## TlCdAsBr6 in P312, neutral O interstitial, 27-atom cell, from the pure elements
MS-B86bl results
remark: doubtful: it includes the strain energy of another functional's geometry
defect formation enthalpy ΔHf: 0.50 eV

## niobium vanadium silicide Nb4VSi3 in C2/c, neutral silicon-site vacancy (v_{Si}) (next to 8 Nb and 2 V), 32-atom cell, μi = μi(pure element)
r2SCAN meta-GGA results
defect formation enthalpy ΔHf: 4.28 eV

## radium thorium nitride RaThN2 in P6_3/mmc, neutral thorium antisite on the radium site (Th_{Ra}), 32-atom cell, μi = μi(pure element)
HSE06 hybrid DFT results
remark: doubtful: it includes the strain energy of another functional's geometry
defect formation enthalpy ΔHf: -1.37 eV

## Hf-Zr-Bi compound HfZrBi in I4mm, neutral zirconium antisite on the bismuth site (Zr_{Bi}), 27-atom cell, μi = μi(pure element)
r2SCAN meta-GGA results
defect formation enthalpy ΔHf: 1.32 eV

## hafnium tantalum molybdenum carbide HfTa2MoC4 in I-4m2, neutral molybdenum-site vacancy (V_{Mo}), 32-atom cell, μi = μi(pure element)
DFT (PBEsol) results
defect formation enthalpy ΔHf: 3.41 eV

## Ag-In-Bi compound Ag9In2Bi in P4/mmm, neutral silver-site vacancy (V_{Ag}) (site 2 of 4), 24-atom cell, μi = μi(pure element)
PET-OMat-S (machine-learned potential) results
defect formation enthalpy ΔHf: 0.47 eV

## sodium barium nitride Na16Ba6N in Im-3m, neutral sodium-site vacancy (V_{Na}) (8-fold site), 46-atom cell, μi = μi(pure element)
HSE06 hybrid DFT results
remark: doubtful: it includes the strain energy of another functional's geometry
defect formation enthalpy ΔHf: 0.42 eV

## Sr-Ca-Pd compound SrCa2Pd2 in P4/mbm, neutral calcium-site vacancy (V_{Ca}), 30-atom cell, μi = μi(pure element)
r2SCAN meta-GGA results
defect formation enthalpy ΔHf: 2.21 eV

## Ca7GeN2Sn2 in Cmmm, neutral calcium-site vacancy (V_{Ca}) (site 3 of 4), 24-atom cell, μi = μi(pure element)
optB86b-vdW results
remark: doubtful: it includes the strain energy of another functional's geometry
defect formation enthalpy ΔHf: 3.28 eV

## yttrium scandium indium nitride Y3Sc2In2N7 in Imm2, neutral oxygen interstitial (O_{i}), 28-atom cell, μi = μi(pure element)
DFT (PBEsol) results
defect formation enthalpy ΔHf: -0.13 eV

## Y-Pd-In-Al compound Y3PdIn2Al3 in P31m, neutral palladium antisite on the yttrium site (Pd_{Y}), 27-atom cell, μi = μi(pure element)
DFT (PBEsol) results
defect formation enthalpy ΔHf: 2.01 eV

## lanthanum palladium nickel arsenide La2PdNi3As4 in P-4m2, neutral palladium antisite on the nickel site (Pd_{Ni}) (4-fold site), 30-atom cell, μi = μi(pure element)
DFT (PBEsol) results
defect formation enthalpy ΔHf: -0.50 eV